{"compound": "V4MgCu3O14", "space_group": "P1", "method": "Boltzmann equation in r2SCAN+U", "remark": "without scattering by spins", "κ_lat anisotropy ratio (max/min) at 300 K from BTE calculations using r2SCAN with a Hubbard U correction": 1.89, "lowest directional κL at 300 K (r2SCAN+U, phonon BTE) [W/m·K]": 0.98, "r2SCAN+U BTE lattice thermal conductivity κ_lat at 300 K, averaged over x, y and z [W/m·K]": 1.52, "average lattice thermal conductivity at 300 K for a grain size of 20 nm (r2SCAN+U) [W/m·K]": 1.25}
{"compound": "Co (cobalt)", "space_group": "Fm-3m", "system": "double counting: fixed, bands: r2scan, kelvin: 1500", "method": "r2SCAN+DMFT at 1500 K with a fixed double counting", "relative change in resistivity for a tenfold reduction in the assumed scattering rate [%]": 51}
{"compound": "TiHf2N3", "space_group": "P-3m1", "method": "r2SCAN meta-GGA", "computed band gap [eV]": 0.00}
{"compound": "monazite-type calcium selenate", "method": "HSE06 hybrid DFT", "computed Eg^dir [eV]": 5.85}